crystal & case & method & remark & result \\
\hline
Si-N bond scission by aqueous HF in SiF$_3$-N(SiH$_3$)$_2$ (a model cluster for Si3N4) & 1 further explicit water, etchant at 1 mol/L, associative path & DLPNO-CCSD(T)/CBS//B3LYP-D4 plus ωB97M-V/SMD solvation & this method missed its lab check; the change with temperature is unreliable; ωB97M-V's Si-N barriers are far below those from measured etch rates & lg(k/s⁻¹) per bond from Eyring theory at 80 °C and c(etchant) = 1 mol/L 0.8 \\
the aqueous cleavage of the Al-N bond of Al(NH2)2(NH3)-NHAl(NH2)2(NH3) (a cluster model of AlN) by water & 3 further explicit waters, in pure water, hydrolysis & r2SCAN-D4/SMD//B3LYP-D4 & this method missed its lab check; the change with temperature is unreliable; the metal has fewer neighbors than in many solids, so may react far more easily than its film; the metal may hold too few waters; ωB97M-V's barriers on metals are below measured ones; forms with a further bridge, which can be much lower, were left out & log10(k$_{Eyring}$/s⁻¹) per bond at 80 °C in pure water 7.9; log10(k$_{Eyring}$/s⁻¹) per bond at 160 °C in pure water 8.9 \\
aqueous-phase oxidation of GeH(OH)$_2$-SiH$_3$ (a model cluster for SiGe) with H$_2$O$_2$ at the Ge-Si bond & 3 further explicit waters, etchant at 1 mol/L, multistep oxidation & r2SCAN-D4/SMD//B3LYP-D4 & this method missed its lab check; the change with temperature is unreliable; ωB97M-V's barriers for Ge and SiGe are far above those from measured etch rates & lg(k/s⁻¹) per bond from Eyring theory at 80 °C and c(etchant) = 1 mol/L 1.5 \\
acid hydrolysis of the Si–N bond in the SiCN cluster model SiF$_3$-NHCH$_3$ by aqueous H$_3$O⁺ & 3 further explicit waters, etchant at 1 mol/L, associative path & r2SCAN-D4/SMD//B3LYP-D4 & this method missed its lab check; the change with temperature is unreliable; probably too high, as the hydronium must stay beside the bond; ωB97M-V's Si-N barriers are far below those from measured etch rates & lg(k/s⁻¹) per bond from Eyring theory at 80 °C and c(etchant) = 1 mol/L 3.9; lg(k/s⁻¹) per bond from Eyring theory at 160 °C and c(etchant) = 1 mol/L 4.9 \\
cleavage of the Si–O bond by aqueous F⁻ in the SiF$_3$-OSi(OH)$_3$ cluster model of SiO$_2$ & 2 further explicit waters, etchant at 1 mol/L, associative path & LC-ωPBE-D3(BJ)/SMD//B3LYP-D4 & this method missed its lab check; the change with temperature is unreliable & lg(k/s⁻¹) per bond from Eyring theory at 80 °C and c(etchant) = 1 mol/L 6.2 \\
aqueous oxidation of the Si-As bond of SiF3-AsH2 (a cluster model of arsenic-doped silicon) by HO2⁻ & 3 further explicit waters, etchant at 1 mol/L, multistep oxidation & ωB97M-V/C-PCM//B3LYP-D4 & this method missed its lab check; the change with temperature is unreliable & lg(k/s⁻¹) per bond from Eyring theory at 80 °C and c(etchant) = 1 mol/L 6.1 \\
cleavage of the Si–O bond by aqueous OH⁻ in the Si(OSiH$_3$)F$_2$-OSiH$_3$ cluster model of SiO$_2$ & 2 further explicit waters, etchant at 1 mol/L, associative path & r2SCAN-D4/SMD//B3LYP-D4 & this method missed its lab check; the change with temperature is unreliable & lg(k/s⁻¹) per bond from Eyring theory at 80 °C and c(etchant) = 1 mol/L 5.0 \\
the aqueous cleavage of the Ge-Ge bond of Ge(GeH3)(OH)2-GeH3 (a cluster model of germanium) by HF & no further explicit waters, etchant at 1 mol/L, direct path with no adduct & ωB97M-V/C-PCM//B3LYP-D4 & this method missed its lab check; the change with temperature is unreliable; ωB97M-V's barriers for Ge and SiGe are far above those from measured etch rates & lg(k/s⁻¹) per bond from Eyring theory at 80 °C and c(etchant) = 1 mol/L -15.2 \\
Si-N bond scission by aqueous H$_3$PO$_4$ in SiF$_3$-N(SiH$_3$)$_2$ (a model cluster for Si3N4) & 4 further explicit waters, etchant at 1 mol/L, associative path & LC-ωPBE-D3(BJ)/SMD//B3LYP-D4 & this method missed its lab check; the change with temperature is unreliable; ωB97M-V's Si-N barriers are far below those from measured etch rates & lg(k/s⁻¹) per bond from Eyring theory at 80 °C and c(etchant) = 1 mol/L 7.2; lg(k/s⁻¹) per bond from Eyring theory at 160 °C and c(etchant) = 1 mol/L 6.2 \\
reaction of HCl with InCl$_2$(H$_2$O)–OIn(OH)$_2$(H$_2$O) (model compound for In$_2$O$_3$) that cleaves the In–O linkage in aqueous solution & 3 further explicit waters, etchant at 1 mol/L, its parts already together, a path on which the metal first binds the new group & r2SCAN-D4/SMD//B3LYP-D4 & this method missed its lab check; the change with temperature is unreliable; the metal has fewer neighbors than in many solids, so may react far more easily than its film; the metal may hold too few waters; ωB97M-V's barriers on metals are below measured ones; forms with a further bridge, which can be much lower, were left out & common logarithm of the transition-state theory (TST) rate per bond per second with 1 molar pre-associated etchant at 80 °C 7.3 \\
Si-N bond scission by aqueous H$_3$PO$_4$ in Si(OH)$_3$-NHSi(NH$_2$)$_3$ (a model cluster for Si3N4) & 3 further explicit waters, etchant at 1 mol/L, associative path & ωB97M-V/C-PCM//B3LYP-D4 & this method missed its lab check; the change with temperature is unreliable; ωB97M-V's Si-N barriers are far below those from measured etch rates & lg(k/s⁻¹) per bond from Eyring theory at 80 °C and c(etchant) = 1 mol/L 5.3; lg(k/s⁻¹) per bond from Eyring theory at 160 °C and c(etchant) = 1 mol/L 5.6 \\
reaction of HCl with Ge(SiH$_3$)$_3$–OH (model compound for SiGe) that cleaves the Ge–O linkage in aqueous solution & 3 further explicit waters, etchant at 1 mol/L, its parts already together, associative path & LC-ωPBE-D3(BJ)/SMD//B3LYP-D4 & this method missed its lab check; the change with temperature is unreliable & common logarithm of the transition-state theory (TST) rate per bond per second with 1 molar pre-associated etchant at 80 °C 7.9 \\